Computed values

With r²SCAN, we obtain for WMo3N4 (C2/m) (+6.75% shear strain between [100] and [010]) an average nearest-neighbor distance of 2.116 angstrom, a minimum first-shell distance around Mo of 2.116 angstrom and a maximum distance from Mo to its first-shell neighbors of 2.275 angstrom.
Calculations on Ga2AlAs2Sb (I-4m2) (+1% biaxial strain in the (001) plane, other dimensions held) with GGA-PBE yield an average nearest-neighbor distance of 2.553 angstrom, a minimum first-shell distance around Al of 2.524 angstrom and a maximum distance from Al to its first-shell neighbors of 2.524 angstrom.
With GGA-PBEsol, we obtain for orthorhombic Ti3SiO8 (Cmmm, orthorhombic) (+2.4% shear strain between [010] and [100]) an average nearest-neighbor distance of 1.858 angstrom, a minimum first-shell distance around O of 1.788 angstrom and a maximum distance from O to its first-shell neighbors of 1.978 angstrom.
With GGA-PBEsol, we obtain for trigonal HfCrN2 (P3m1, trigonal) (on the lattice of HfWN2) an average nearest-neighbor distance of 2.001 angstrom and an average Cr-site bond length (4 nearest neighbors) of 1.996 angstrom.
Calculations on InAlAs2 (P-4m2) (on the lattice of InAlP2) with GGA-PBEsol yield an average nearest-neighbor distance of 2.420 angstrom and an average As-site bond length (4 nearest neighbors) of 2.456 angstrom.
Calculations on Hf2Zr2TiN5 (I4mm) (+1.2% shear strain between [001] and [110]) with LDA yield an average nearest-neighbor distance of 2.176 angstrom, a minimum first-shell distance around Zr of 2.163 angstrom and a maximum distance from Zr to its first-shell neighbors of 2.307 angstrom.
With GGA-PBEsol, we obtain for rhombohedral Hf5Al2C3 (R-3m, rhombohedral) (on the lattice of Ti5Al2C3) an average nearest-neighbor distance of 2.268 angstrom and a mean radius of the first coordination shell around the hafnium site of 2.162 angstrom.
Calculations on a freestanding sheet of GST124 (+2% biaxial strain in its plane) with GGA-PBE yield an average nearest-neighbor distance of 3.004 angstrom, a thickness t measured between outermost atomic centres of 10.94 angstrom, a minimum first-shell distance around Te of 2.860 angstrom and a maximum distance from Te to its first-shell neighbors of 3.327 angstrom.
Calculations on cubic V6AlSb (Pm-3, cubic) (on the lattice of V6AlAs) with GGA-PBE yield an average nearest-neighbor distance of 2.380 angstrom and an average Sb-site bond length (12 nearest neighbors) of 2.697 angstrom.
With GGA-PBEsol, we obtain for orthorhombic Hf2Zr2CN3 (Imm2, orthorhombic) (+2% biaxial strain in the (010) plane, other dimensions held) an average nearest-neighbor distance of 2.269 angstrom, a minimum first-shell distance around C of 2.251 angstrom and a maximum distance from C to its first-shell neighbors of 2.319 angstrom.
With GGA-PBEsol, we obtain for Ni3GaN (Pm-3m) (on the lattice of Mn3GaN) an average nearest-neighbor distance of 2.017 angstrom and an average Ni-site bond length (2 nearest neighbors) of 1.863 angstrom.
Calculations on Fe3NiP4 (Pm) (+3% uniaxial strain along [100], other dimensions held) with GGA-PBEsol yield an average nearest-neighbor distance of 2.217 angstrom, a minimum first-shell distance around Ni of 2.234 angstrom and a maximum distance from Ni to its first-shell neighbors of 2.750 angstrom.